With B3LYP-D4/C-PCM, we obtain for the intermediate in the aqueous oxidation of the Si-Si bond of SiH(SiH3)F-SiH3 (a cluster model of silicon) by H2O2 with F⁻ (3 further explicit waters, etchant at 1 mol/L, its parts already together, multistep oxidation; at this point: adduct) a Si-Si distance (bond to the leaving group) of 2.362 Å, a Si-O distance (new bond) of 1.965 Å and an angle between the new bond and the bond to the leaving group of 87 degrees.
Calculations on the second transition state in the aqueous oxidation of the Si-Si bond of SiH(OH)2-SiH3 (a cluster model of silicon) by H2O2 with HF (3 further explicit waters, etchant at 1 mol/L, its parts already together, multistep oxidation; at this point: Si-O forms, Si-Si breaks, O-O breaks and 2 H transfers) with B3LYP-D4/C-PCM yield a Si-Si distance (bond to the leaving group) of 2.462 Å and a magnitude of the imaginary frequency of 390 cm-1.
With B3LYP-D4/C-PCM, we obtain for the third transition state in the aqueous cleavage of the Si-Si bond of SiH(OSiH3)(SiH3)-SiH3 (a cluster model of silicon's native oxide) by NH2O⁻ (3 further explicit waters, etchant at 1 mol/L, associative path; at this point: H transfer) a Si-Si distance (bond to the leaving group) of 4.357 Å and a magnitude of the imaginary frequency of 1297 cm-1.
With B3LYP-D4/C-PCM, we obtain for the second intermediate of Si–Si bond scission in Si(SiH3)F2–SiH3 (Si cluster model) by aqueous HF2⁻ (1 further explicit water, etchant at 1 mol/L, associative path; at this point: with the bond broken and a new group on the center) a Si-Si distance (bond to the leaving group) of 3.993 Å.
With B3LYP-D4/C-PCM, we obtain for the first transition state of silicon wet etching by HF, modelled as aqueous cleavage of the Si-Si bond of the cluster SiF3-SiH2SiH3 (3 further explicit waters, etchant at 1 mol/L, associative path; at this point: Si-F forms and 2 H transfers) a Si-Si distance (bond to the leaving group) of 2.325 Å, a magnitude of the imaginary frequency of 65 cm-1, a Si-F distance (forming bond) of 2.543 Å and an angle between the forming bond and the bond to the leaving group of 73 degrees.